CaTiSe₃ (space group Pm3̄m, #221); PBEsol; ΔHf -1.15 eV/atom
In2Ga3NSb4 (space group R3m); WC (remark: doubtful: it includes the strain energy of another functional's geometry); ΔHf 0.13 eV/atom
CaTa2O6 (space group P4/mmm); PBEsol; ΔHf -3.06 eV/atom
Ga3B5N5As3 (space group P3m1); SevenNet-l3i5 (machine-learned potential) (remark: doubtful: it includes the strain energy of another functional's geometry); ΔHf 0.14 eV/atom